WCuAl in #69 by DFT-HSE06 → density of states N(E) averaged over approximately EF ± 0.2 eV 0.286 states/eV per atom
Ca2NiPd in Fm-3m by TPSS → density of states N(E) averaged over approximately EF ± 0.2 eV 0.436 states/eV per atom, avg. Fermi velocity vF 4.275 10⁵ m/s
CeCoGe3 in #107, uniaxial strain ∥ [100]: +0.5% by DFT-r2SCAN → density of states N(E) averaged over approximately EF ± 0.2 eV 0.975 states/eV per atom, E_strain 0.222 meV atom⁻¹, uniaxial tensile stress (negative in compression) 0.783 GPa
MnP-type WP in Pnma, +2% biaxial strain in the (010) plane, other dimensions held by DFT-HSE06 → density of states N(E) averaged over approximately EF ± 0.2 eV 0.301 states/eV per atom, E_strain 22.71 meV atom⁻¹, mean in-plane stress σ∥ (positive = tensile) 11.89 GPa